First-principles data

crystal	symmetry	case	method	result
monoclinic W2Ta	C2/m	-	EAM (force field)	average volume per atom 16.5 A^3/atom
orthorhombic Mo6Nb5Ti	Immm	Vac_{Mo}^0 defect (next to 6 Nb and 2 Ti), 24-site supercell	r2SCAN	N(E) within ~0.4 eV of E_F 0.919 states/eV per atom
orthorhombic AlAg3Ba4	Pmm2	-	PBEsol	E_form -0.20 eV atom⁻¹
trigonal HgAsP	P3m1	Te_{P} defect, 1/9 substitution	r2SCAN+D3(BJ)	lattice parameter along the a axis 3.444 angstrom; lattice parameter c 7.252 angstrom; mean dopant-site bond length (CN = 3) 2.734 angstrom; atomic volume change ΔΩ/Ω_0 -0.603 %
(10-10) trigonal Y3PTe2 surface	P-3m1	d_slab = 10.7 Å	SCAN+rVV10	work function Φ 3.53 eV
Co3RbO6	-	film with its surfaces parallel to the (010) planes, thickness ≈ 13 Å, indices referred to the ordered cell, Rh substituted for the outermost Co	HSE12	theoretical band gap 1.29 eV
V3SiGe5	C2	-	r2SCAN	theoretical band gap 0.00 eV
(100) orthorhombic Cd2MgSSe2 surface	Immm	d_slab = 7.8 Å	PBEsol	E_surf 0.61 J m-2